According to DFT-r2SCAN, amorphous Sb23Ge7S50Se20 (remark: a learned potential made the glass) has a total dielectric constant (electronic + ionic) of 14.2.

At the DFT-r2SCAN level, a-Si0.221B0.324N0.456:H (32 at.% H, 2.492 g/cm3) (remark: a learned potential made the glass) shows a total dielectric constant (electronic + ionic) of 8.51.

At the DFT-r2SCAN level, amorphous Ti91Bi9 oxide (remark: a learned potential made the glass) shows a total dielectric constant (electronic + ionic) of 31.2.

According to DFT-r2SCAN, amorphous Si0.63Al0.22B0.1Y0.05O0.511N0.87 (remark: a learned potential made the glass) has a total dielectric constant (electronic + ionic) of 8.07.

According to DFT-r2SCAN, a-Si-La-Ti-Y-O (cation ratio Si:La:Ti:Y = 62:17:16:5) (remark: a learned potential made the glass) has a total dielectric constant (electronic + ionic) of 9.97.

At the DFT-r2SCAN level, a-Si16.9B15.3Al10.2O28.8N28.8 (remark: a learned potential made the glass) shows a total dielectric constant (electronic + ionic) of 6.18.

At the DFT-r2SCAN level, a-Si21.5B16.9O48N13.6 (remark: a learned potential made the glass) shows a total dielectric constant (electronic + ionic) of 4.03.

According to DFT-r2SCAN, a-Se-S-Ge-Sb (30 at.% S, 16 at.% Ge and 9 at.% Sb, balance Se) (remark: a learned potential made the glass) has a total dielectric constant (electronic + ionic) of 8.69.